Crystal  Case  Functional  Remark  Stable charge with the Fermi level at the VBM of Si [e]  Stable charge with the Fermi level at the CBM of Si [e]
interstitial Si near the interface of SiO2 on Si(001) (model 3)  4.2 Å into amorphous SiO2 from interface 1, bonded to 4 O at charge +2 and to 3 O + 1 Si at charge 0  HISS  one site in one model; shallow levels aren't counted; the defect moves or rebonds away from this site  1  0.00